a-SiO₂ with an OH site density of 4.1 sites/nm², reaction O-H* + Mo(C6H6)2 → O-Mo(C6H6)(C6H6·H)* at a full inhibitor layer of bis(dimethylamino)dimethylsilane (bound by SiMe2(NMe2)2 + H* → SiC4H12N* + C2H7N; 2.1 per nm²), less one molecule per cell,, in-plane cell area 1.45 nm², pressure of the gas 10 Pa
functional: transition-state theory on optB88-vdW//r2SCAN+rVV10
remark: not checked against measurements; a spectator ligand has slipped on or left its metal; one patch of a glass that a learned potential made; the reference layer relaxed to a lower form; the slab has a lower form; with estimated vibrations
Arrhenius activation energy of the reaction from the adsorbed state (250 °C): 1.72 eV
log10 of the rate constant of the reaction from the adsorbed state in s⁻¹ (250 °C): -4.6
log10 of the reverse rate constant in s⁻¹ (250 °C): -0.8

clean (0001) surface of ruthenium, reaction Hf(NMe2)4 → C8H23HfN4* + H* (by C-H scission; Hf(NMe2)4 = tetrakis(dimethylamido)hafnium) at a full inhibitor layer of methoxytrimethylsilane (bound by SiMe3(OMe) → SiC4H11O* + ½ H2; 2.5 per nm²), less one molecule per cell,, in-plane cell area 1.57 nm², pressure of the gas 10 Pa
functional: transition-state theory on rev-vdW-DF2//r2SCAN+rVV10
remark: not checked against measurements; a higher saddle may lie on the way; an unconfirmed saddle; the inhibitors move aside, over an unknown barrier; with estimated vibrations
Arrhenius activation energy of the reaction from the adsorbed state (250 °C): 0.26 eV
log10 of the rate constant of the reaction from the adsorbed state in s⁻¹ (250 °C): 10.6
log10 of the reaction probability per collision (250 °C): -3.2

amorphous Si3N4 with 4.3 NH2 and 4.3 NH per nm², reaction [C4H10N]H* + HfCp(NMe2)3 → [C4H10N]Hf(C5H5)(NMe2)2* + HNMe2 (HfCp(NMe2)3 = (cyclopentadienyl)tris(dimethylamido)hafnium) at a full inhibitor layer of butylamine (bound by BuNH2 → C4H11N*; 1.7 per nm²), 1.16 nm² cell, gas at 10 Pa
functional: transition-state theory on HSE06-D3(BJ)//r2SCAN+rVV10
remark: not checked against measurements; an unconfirmed saddle; its edge-sharing tetrahedra may be unusually reactive; one patch of a glass that a learned potential made; other bonds change too; the slab has a lower form; with estimated vibrations
Arrhenius activation energy of the reaction from the adsorbed state (250 °C): 0.95 eV
log10 of the rate constant of the reaction from the adsorbed state in s⁻¹ (250 °C): 2.7
log10 of the reaction probability per collision (250 °C): -6.9

clean (110) surface of tungsten, reaction [C2H6N]* + HfCp2Me2 → Me* + [C2H6N]Hf(C5H5)2Me (HfCp2Me2 = bis(cyclopentadienyl)dimethylhafnium) at a full inhibitor layer of bis(dimethylamino)dimethylsilane (bound by SiMe2(NMe2)2 → SiC4H12N* + C2H6N*; 1.3 per nm²), in-plane cell area 1.48 nm², pressure of the gas 10 Pa
functional: transition-state theory on optB88-vdW//r2SCAN+rVV10
remark: not checked against measurements; with estimated vibrations
Arrhenius activation energy of the reaction from the adsorbed state (250 °C): 1.96 eV
log10 of the rate constant of the reaction from the adsorbed state in s⁻¹ (250 °C): -8.9
log10 of the reverse rate constant in s⁻¹ (250 °C): -6.2
Arrhenius activation energy of desorption of the gaseous product (250 °C): 1.19 eV
log10 of the rate constant of desorption of the gaseous product in s⁻¹ (250 °C): 9.8
log10 of the reaction probability per collision (250 °C): -19.2